Computed values

Ge(100) (2×1) surface with two H per dimer, one on each dimer atom, reaction Ge-H* + Hf(NEtMe)4 → Ge-NEtMe* + HfH(NEtMe)3 (ligand's swap with surface hydrogen), 1.28 nm² cell | r2SCAN+rVV10 | d_Ge-N (new bond, final state): 1.86 Å